crystal	space group	functional	density of states effective mass for electrons [m_0]	effective density of states in the conduction band at 300 K [cm⁻³]	energy separation to the next conduction band [eV]	hole effective mass m$_p$* [m_0]	hole density-of-states effective mass [m_0]	effective density of states for holes at T = 300 K [cm⁻³]
monoclinic Cs$_2$TiCl$_2$F$_4$	C2/m, no. 12	r²SCAN+rVV10	29	4e+21	0.00	6.1	7.2	4.9e+20